Calculated properties

Task: estimate the HSE06 + transition-state theory with a kT/h prefactor result for a regular Hf-O bond near the interface of amorphous HfO2 on amorphous In2O3 (2.0 Å into the amorphous HfO2 from interface 1, total charge 0, reaction: among the atoms of Hf-O + HF, a step that breaks In-O, In-O, In-O, In-O, In-O, Hf-O, Hf-O, Hf-F, Hf-O, Hf-O and Hf-F and forms In-O, In-O, In-O, In-O, Hf-O, Hf-O, Hf-F, Hf-F, Hf-O and Hf-O) (remark: one path at one site in one model; a more direct path may be much lower; may include a change elsewhere in the stack; not checked against measurements).
Answer: log10 of the forward rate per second (at 125 °C) -5.2, log10 of the forward rate per second (at 400 °C) 2.4, log10 of the reverse rate per second (at 125 °C) 2.8 and log10 of the reverse rate per second (at 400 °C) 7.2

Task: estimate the HISS + transition-state theory with a kT/h prefactor result for a regular Al-O bond near the interface of Al2O3 on GaN(0001) (1.6 Å into the amorphous Al2O3 from interface 1, the Ga face, (0001), of GaN against Al2O3, total charge 0, reaction: among the atoms of Al-O + HF, a step that breaks O-Al, Al-O and O-Al and forms Ga-O, O-Al, O-Al, O-Al, Al-O and Al-F) (remark: one path at one site in one model; a more direct path may be much lower; not checked against measurements).
Answer: log10 of the forward rate per second (at 125 °C) -0.4, log10 of the forward rate per second (at 400 °C) 5.3, log10 of the reverse rate per second (at 125 °C) -3.8 and log10 of the reverse rate per second (at 400 °C) 3.3